DFT results

Crystal	Space group	Case	Functional	Peak electron drift velocity [10⁷ cm/s]	Field required for 90% of maximum electron velocity [kV/cm]	Drop in electron drift velocity from its peak to its value at twice the peak field [%]	Drift velocity of electrons in an electric field of 100 kV/cm [10⁷ cm/s]	Average electron energy at 100 kV/cm [eV]	Average electron velocity over the first 50 nm at 100 kV/cm [10⁷ cm/s]
orthorhombic BeGeN2	Pmc21	bands: hse06, direction: fastest, kelvin: 300, field: 100, length: 50	ensemble Monte Carlo (on r2SCAN's valleys corrected by HSE06)	2.58	190	18	1.97	0.083	1.81
chalcopyrite MgSiP2	I-42d	bands: hse06, direction: fastest, kelvin: 300, field: 100, length: 50	ensemble Monte Carlo (on r2SCAN's valleys corrected by HSE06)	1.45	58	16	1.42	0.340	1.62